We ran RPBE on r2SCAN geometries on Rh-for-Ta substitution in amorphous TaN (sample mean, one value per site) (remark: not checked against measurements; a learned potential made the glass; only 2 sites gave a value; sites were chosen for an easy hop of the host's atom) and found that its binding energy to a neighbouring Ta vacancy (positive if they attract) is -0.56 eV and its activation energy of the vacancy hop relative to Ta's own (barrier difference less binding) is -0.69 eV. When the reaction Mo((CH3)3CN)2* → Mo((CH3)3CN)* + (CH3)3CN* on Si-terminated tetragonal MoSi2(112) is calculated with harmonic transition-state theory on r2SCAN+rVV10//rev-vdW-DF2 (remark: the same calculation in rev-vdW-DF2 missed its lab check on barriers; the saddle has no imaginary mode on a rigid slab; a much lower path may exist), the log10 of the forward rate constant in s⁻¹ (200 °C) is -1.8, the log10 of the forward rate constant in s⁻¹ (300 °C) is 0.6, the log10 of the forward rate constant in s⁻¹ (400 °C) is 2.4 and the log10 of the backward rate constant in s⁻¹ (300 °C, per site at unit coverages) is -0.6. When silver replacing silicon in 4H-silicon carbide (substitutional site 2b, coordination number 4 with C ligands, mean bond length at the site 1.89 Å) is calculated with DD-RSH-CAM, the emission width at 300 K (electron capture at charge 0) is 0.35 eV. We ran r2SCAN+rVV10 on SiMe3(NEt2) adsorbed on Mo(110), with half a layer of O in threefold hollows (2×1) (undissociated, 0.89 molecules/nm²) (remark: not checked against measurements) and found that its adsorption energy (negative if bound) is -0.98 eV. When N on O's site in amorphous In-Ga-Zn oxide (In:Ga:Zn = 2:1:1) (at an O site originally bonded to Ga at 1.84 Å, Zn at 1.86 Å, In at 2.14 Å) is calculated with HISS (remark: a learned potential made the glass; not checked against measurements, and a related check on crystals missed; a single hole may be bound too weakly; one site in one model; includes a lasting rearrangement of the glass), the effective correlation energy U is -0.66 eV. When the reaction C2H5* → C2H5(g) (desorption of a radical) at a surface In atom on mixed-dimer (2×4) reconstruction of otherwise bare InP(001) (with a bare neighbouring P atom, 2.77 nm² surface cell) is calculated with rev-vdW-DF2//r2SCAN+rVV10 (remark: not checked against measurements), the desorption energy is 1.06 eV. When the reaction Ru(Me-amd)2(CO)* → Ru(Me-amd)2* + CO* on Ru/Si-terminated CsCl-type RuSi(110) (Me-amd: N,N'-dimethylacetamidinate) is calculated with rev-vdW-DF2, the Ru-C distance in the transition state (breaking bond) is 2.03 Å, the magnitude of the transition state's imaginary frequency (rigid slab) is 390 cm-1, the net Bader charge on the adsorbate in the transition state is -1.07 e and the zero-point correction to the forward barrier is -0.07 eV. We ran one-shot HSE06 on r2SCAN+rVV10 orbitals and geometries on polar o-HfO$_2$ (101) (bulk Pmn2_1, free-standing slab, 6 cation layers) (indexed with a = 3.4 Å, b = 5.1 Å, c = 3.8 Å, 1 × (adsorbed F⁻ on the P+ face, F_O on the P− face) per 26 Å² cell) (remark: not checked against measurements; it may have no barrier to the lower form; only metastable; the k-mesh can miss a band edge) and found that its ionisation energy (polarization's positive face) is 7.71 eV, its ionisation energy (polarization's negative face) is 7.69 eV, its electron affinity (polarization's positive face) is 2.79 eV, its electron affinity (polarization's negative face) is 2.76 eV and its calculated band gap (counting any surface states) is 4.9 eV.